{"formula": "diffusion of the pair of substitutional P and a vacancy on Ti sites along the (113) twin boundary in C54 TiSi2", "case": "with a the shortest axis and c the longest", "xc": "RPBE", "remark": "not checked against measurements; the defect's lowest form includes an antisite, and might come apart", "energy of the defect at the boundary minus that of the same defect in bulk TiSi2 [eV]": -4.09}
{"formula": "diffusion of the pair of substitutional P and a vacancy on Si sites along the coincidence interface of C54 TiSi2(001) with Si-terminated 3C-SiC(111)", "case": "matched at 3:7 surface cells, rotated by 10.7°, SiC strained by 1.6% and 1%, with a the shortest axis and c the longest", "xc": "DFT-r2SCAN", "remark": "this method missed its lab check; an idealized interface", "energy of the defect at the boundary minus that of the same defect in bulk TiSi2 [eV]": -2.23}